DFT results

GaSi3P4 (space group P4332) was studied in r²SCAN+rVV10, where its density equals 2.73 g/cm³ and its cohesive energy equals 4.11 eV/atom.
Within DFT (r2SCAN), Hg2AuSbF6 (space group R3) is found to have an energy of formation of -1.77 eV/atom.
BiSbTeS2 (space group R3m, No. 160) was studied in r²SCAN with spin-orbit coupling, where its Rashba coefficient of the conduction edge in r2SCAN equals 3.92 eV Å, its share of the conduction edge's spins on one axis in r2SCAN equals 50 %, its overall share of the conduction edge's spins on one axis in r2SCAN equals 50 % and its valley splitting of the valence edge in r2SCAN equals 0.000 meV.
Ca3Pd4Ga4 (space group I-43m) was studied in DFT (r2SCAN), where its net moment equals 0.00 μB/atom.